{"compound": "W2RuAl", "space_group": "Cmmm", "method": "rSCAN", "D(E) averaged from about 0.2 eV below to about 0.2 eV above E_F [states/eV per atom]": 0.775}
{"compound": "RbSc2Br7", "space_group": "Cmmm", "method": "MS0", "volume [Å3/atom]": 32.3}